DFT results

[GGA-PBEsol] BaRh2 [P4332]: theoretical density = 7.79 g/cm^3, DOS at the Fermi level = 0.76 per eV per atom
[r²SCAN] Mg4Rh3PtGa [Amm2]: volume per atom = 15 Å3/atom
[r²SCAN energies of spin-polarised determinants] negatively charged NV center in diamond with a cap germanium atom at a strain of (−1.5, +0.1, 0)%: triplet-to-singlet excitation energy = 0.18 eV
[our DFT code (LDA)] Sn impurity in strained Si(001) under F (ε = +4%, Δμ_F = −0.45 eV): excess surface free energy per unit area = 1.08 J/m2, threshold chemical potential for clearing = -0.737 eV, distance to the nearest phase boundary = 0.16 eV, segregation energy E_seg = -0.102 eV
[HSE] HfO2:Sn with a 3-fold VO beside the dopant (Δμ(O) = −1 eV): trap depth of the first electron = 2.30 eV, relaxation energy E_rel of the first electron = 1.68 eV, defect correlation energy U = -0.621 eV, E_binding = 0.417 eV
[r²SCAN+rVV10] cesium nonachlorodibismuthate (Cs3Bi2Cl9) [R3m]: theoretical density = 4.18 g/cm^3, energy relative to the most stable decomposition products = 7 meV/atom, crystal binding energy relative to isolated atoms = 3.16 eV per atom; vs experiment: Cs3Bi2Cl9 (Pnma): density 3.848 g/cm³ (298 K)
[r²SCAN] CaGe [Pnma]: volume per atom = 25 Å3/atom
[VASP (PBEsol with hybrid band edges)] GaSb grown in a hydrogen ambient (10^−1 bar, 500 °C, anion share 0.7) with Zn at a doping level of 10^19.95 cm⁻³ and given a post-growth anneal at 400 °C: log₁₀ of the hole density in cm⁻³ = 19.95, log10 of the compensating charge concentration in cm⁻³ = 15.78, chemical-potential supersaturation = -0.121 eV